Crystal; Symmetry; Case; Method; Remark; Result
zinc-blende GaP; -; Ta on the Ga site, μ_tot(q = +2) = 0 μB, μ_tot(q = +1) = 1 μB; HSE06; such values missed their lab check; "Franck–Condon shift dFC in charge state +2, from the geometry of charge state +1 0.13 eV; dimensionless Huang–Rhys coupling constant S for the defect relaxing in charge state +2 from its charge +1 geometry 4.9; 1D effective phonon energy ħΩ, charge +2, +2/+1 CCD 25 meV; Franck–Condon shift dFC in charge state +1, from the geometry of charge state +2 0.14 eV; dimensionless Huang–Rhys coupling constant S for the defect relaxing in charge state +1 from its charge +2 geometry 4.8; 1D effective phonon energy ħΩ, charge +1, +2/+1 CCD 26 meV"
tetragonal SrTiO3; I4/mcm, no. 140; Mn on the Ti site, μ_tot(q = -1) = 4 μB, μ_tot(q = -2) = 5 μB; r2SCAN; "one charge would lose its carrier to a band; depends on the cell's size; may include a distortion of the host itself; such values missed their lab check"; "Franck–Condon shift dFC in charge state -1, from the geometry of charge state -2 1.04 eV; dimensionless Huang–Rhys coupling constant S for the defect relaxing in charge state -1 from its charge -2 geometry 49; 1D effective phonon energy ħΩ, charge -1, -1/-2 CCD 16 meV; 1D effective phonon energy ħΩ, charge -2, -1/-2 CCD 16 meV; emission linewidth at 0 K for hole capture by the -2 charge state 0.46 eV"
cassiterite (SnO2); -; Re on the Sn site, μ_tot(q = +3) = 0 μB, μ_tot(q = +2) = 1 μB; HISS; such values missed their lab check; "Franck–Condon shift dFC in charge state +3, from the geometry of charge state +2 1.02 eV; dimensionless Huang–Rhys coupling constant S for the defect relaxing in charge state +3 from its charge +2 geometry 26; 1D effective phonon energy ħΩ, charge +3, +3/+2 CCD 33 meV; Franck–Condon shift dFC in charge state +2, from the geometry of charge state +3 1.06 eV; dimensionless Huang–Rhys coupling constant S for the defect relaxing in charge state +2 from its charge +3 geometry 27; 1D effective phonon energy ħΩ, charge +2, +3/+2 CCD 34 meV"
fluorite CaF2; -; F monovacancy, μ_tot(q = 0) = 1 μB, μ_tot(q = -1) = 0 μB; r2SCAN; such values missed their lab check; "Franck–Condon shift dFC in charge state 0, from the geometry of charge state -1 1.19 eV; dimensionless Huang–Rhys coupling constant S for the defect relaxing in charge state 0 from its charge -1 geometry 27; 1D effective phonon energy ħΩ, charge 0, 0/-1 CCD 36 meV; Franck–Condon shift dFC in charge state -1, from the geometry of charge state 0 1.07 eV; dimensionless Huang–Rhys coupling constant S for the defect relaxing in charge state -1 from its charge 0 geometry 24; 1D effective phonon energy ħΩ, charge -1, 0/-1 CCD 35 meV"
sphalerite ZnSe; -; As on the Se site, μ_tot(q = 0) = 1 μB, μ_tot(q = -1) = 0 μB; DD-r2SCAN; such values missed their lab check; "Franck–Condon shift dFC in charge state 0, from the geometry of charge state -1 0.31 eV; dimensionless Huang–Rhys coupling constant S for the defect relaxing in charge state 0 from its charge -1 geometry 18; 1D effective phonon energy ħΩ, charge 0, 0/-1 CCD 16 meV; Franck–Condon shift dFC in charge state -1, from the geometry of charge state 0 0.49 eV; dimensionless Huang–Rhys coupling constant S for the defect relaxing in charge state -1 from its charge 0 geometry 21; 1D effective phonon energy ħΩ, charge -1, 0/-1 CCD 23 meV"
HfZrO4; Pc, no. 7; Ga–vacancy complex (Ga_Hf–V_O), 2Hf+1Zr-coordinated O site (mean 2.11 Å), net spin polarization 1 μB in the +2 charge state and 0 μB in the +1 charge state; HSE06; "from an extrapolated curve; such values missed their lab check"; "Franck–Condon shift dFC in charge state +2, from the geometry of charge state +1 1.18 eV; dimensionless Huang–Rhys coupling constant S for the defect relaxing in charge state +2 from its charge +1 geometry 36"
α-Ge; -; Cr on a lattice site; HSE06; "an unsure finite-size correction; unreliable, as a larger cell changes the relaxation energy greatly; this method missed its lab check on levels"; reorganisation energy λ for electron capture by a centre of charge 0 0.13 eV
monoclinic HfO2; P21/c, no. 14; F–Lu complex (F_O–Lu_Hf), O site surrounded by 3 Hf atoms averaging 2.08 Å away, m_tot(q = 0) = 0 μB, m_tot(q = -1) = 1 μB; r2SCAN; "depends on the cell's size; one charge would lose its carrier to a band; such values missed their lab check"; "Franck–Condon shift dFC in charge state 0, from the geometry of charge state -1 0.82 eV; dimensionless Huang–Rhys coupling constant S for the defect relaxing in charge state 0 from its charge -1 geometry 19; 1D effective phonon energy ħΩ, charge 0, 0/-1 CCD 33 meV; 1D effective phonon energy ħΩ, charge -1, 0/-1 CCD 22 meV"
corundum (Al2O3); -; As on the O site, μ_tot(q = 0) = 1 μB, μ_tot(q = -1) = 0 μB; DD-r2SCAN; such values missed their lab check; "Franck–Condon shift dFC in charge state 0, from the geometry of charge state -1 1.21 eV; dimensionless Huang–Rhys coupling constant S for the defect relaxing in charge state 0 from its charge -1 geometry 17; 1D effective phonon energy ħΩ, charge 0, 0/-1 CCD 62 meV; Franck–Condon shift dFC in charge state -1, from the geometry of charge state 0 1.23 eV; dimensionless Huang–Rhys coupling constant S for the defect relaxing in charge state -1 from its charge 0 geometry 17; 1D effective phonon energy ħΩ, charge -1, 0/-1 CCD 64 meV"
B4 ZnO; -; In–H complex (In_Zn–H_i), μ_tot(q = +1) = 1 μB, μ_tot(q = 0) = 0 μB, q = 0 in a metastable atomic configuration; DD-r2SCAN; "one charge is never the lowest (negative U); the pair isn't bound at some charges; such values missed their lab check"; "Franck–Condon shift dFC in charge state +1, from the geometry of charge state 0 0.76 eV; dimensionless Huang–Rhys coupling constant S for the defect relaxing in charge state +1 from its charge 0 geometry 25; 1D effective phonon energy ħΩ, charge +1, +1/0 CCD 25 meV; Franck–Condon shift dFC in charge state 0, from the geometry of charge state +1 0.55 eV; dimensionless Huang–Rhys coupling constant S for the defect relaxing in charge state 0 from its charge +1 geometry 17; 1D effective phonon energy ħΩ, charge 0, +1/0 CCD 25 meV"
monoclinic Ga2O3; -; S on the O site, O site surrounded by 3 Ga atoms averaging 1.91 Å away, m_tot(q = +3) = 1 μB, m_tot(q = +2) = 0 μB; HSE06; "one charge is never the lowest (negative U); such values missed their lab check"; "Franck–Condon shift dFC in charge state +3, from the geometry of charge state +2 1.06 eV; dimensionless Huang–Rhys coupling constant S for the defect relaxing in charge state +3 from its charge +2 geometry 31; 1D effective phonon energy ħΩ, charge +3, +3/+2 CCD 28 meV; Franck–Condon shift dFC in charge state +2, from the geometry of charge state +3 1.21 eV; dimensionless Huang–Rhys coupling constant S for the defect relaxing in charge state +2 from its charge +3 geometry 34; 1D effective phonon energy ħΩ, charge +2, +3/+2 CCD 30 meV"
zinc-blende GaAs; F-43m, no. 216; Be–vacancy complex (Be_Ga–V_Ga), μ_tot(q = 0) = 0 μB, μ_tot(q = -1) = 1 μB, q = -1 in a metastable atomic configuration; HSE06; "the same atoms are lower as another defect; the spin is unsure; may be a broken-symmetry spin state; from an extrapolated curve; such values missed their lab check"; "Franck–Condon shift dFC in charge state 0, from the geometry of charge state -1 0.20 eV; dimensionless Huang–Rhys coupling constant S for the defect relaxing in charge state 0 from its charge -1 geometry 22"